Computed values

compound  symmetry  case  method  remark  result
w-aluminum nitride  -  Ca–S complex (Ca(Al)–S(N)), charge +1, spin 1/2, about Cs symmetry, nucleus: Al with 4 N at 1.85 to 1.97 Å, 1.97 Å from the atom with the most spin  DD-PBE0 on HSE06 geometries  the isotropic part lacks core polarization  isotropic hyperfine parameter a for ²⁷Al -17.8 MHz; b(²⁷Al) = (A∥ − A_iso)/2 0.79 MHz
Al(C2H5)3 adsorbed on Al-terminated RuAl(100) precovered with 2.5 Me-amd per nm²  -  1.61 nm² cell, Me-amd: N,N'-dimethylacetamidinate  rev-vdW-DF2  -  minimum Al-Al bond length between adsorbate and surface 2.60 Å; shortest adsorbate-to-substrate Al–Ru bond distance 2.69 Å; shortest adsorbate-to-substrate C–Al bond distance 2.26 Å; max. Al-C bond length (adsorbate) 2.18 Å; max. C-C bond length (adsorbate) 1.54 Å
hafnon (hafnium silicate)  -  N atom occupying an O lattice site (N(O)), net magnetization 0 μB (q = +1), 1 μB (q = 0)  DD-r²SCAN  one charge is never the lowest (negative U); the same atoms are lower as another defect; the spin is unsure; a lower electronic state was found; such values missed their lab check  Franck–Condon shift dFC in charge state +1, from the geometry of charge state 0 2.22 eV; Franck–Condon shift dFC in charge state 0, from the geometry of charge state +1 5.33 eV
amorphous SiO₂ bearing free OH, reconstructed and then loaded with 2.8 HCl per square nanometre  -  recoil ejection of H from the surface, kick along the outward normal to the H atom and not to its ligands, which has 1 H-Cl bond to the surface or its ligands and lies 0.90 Å below the highest atom, 1.45 nm² cell at 0 K  RPBE on r²SCAN geometries  not checked against measurements; a learned potential made the glass  vertical dissociation energy for removing a neutral hydrogen atom at fixed geometry 4.43 eV
amorphous phase of In-Ga-Zn-O with 3:1:1 cation stoichiometry  -  In atom (neighbours O at 2.06, 2.10, 2.14, 2.24 and 2.27 Å; nearest metal Zn at 3.22 Å; 2.65 Å from the defect) at interstitial H (charge +1; as a hydroxyl; nearest metals In at 2.5 Å, Ga at 2.6 Å, In at 2.7 Å, In at 2.7 Å and In at 2.7 Å)  r²SCAN  such values missed their lab check, which had only other elements; a learned potential made the glass  indium-115 quadrupolar coupling C_Q -196 MHz; asymmetry parameter η of the electric field gradient tensor 0.21
ordered Ga₀.₂₅Al₀.₇₅P  P4̄3m, #215  Ni atom occupying an Al lattice site (Ni(Al)), atomically ordered alloy  r²SCAN with HSE06 band edges  such peaks were too low in GaN; this method missed its lab check on levels  PL peak position for radiative electron capture by the 0 charge state 1.11 eV
a-GaZnO (Ga:Zn = 1:1)  -  O atom (bonded to 2 Ga and 2 Zn at 1.85 to 2.14 Å), defect-free quenched configuration #4  r²SCAN with semicore states  such values missed their lab check; a learned potential made the glass  ¹⁷O quadrupole coupling C_Q (eQV_zz/h) 3.11 MHz
rutile (titanium dioxide)  -  Hg atom occupying a Ti lattice site (Hg(Ti)), net magnetization 1 μB (q = +1), 0 μB (q = 0)  HSE06  one charge is never the lowest (negative U); depends on the cell's size; the host also self-traps holes; such barriers missed their lab check, and real ones can be far lower  classical hole trapping barrier from configuration-coordinate potential energy curves, defect charge 0 before capture 0.00 eV; Marcus barrier for valence-band hole capture by the 0 charge state 0.00 eV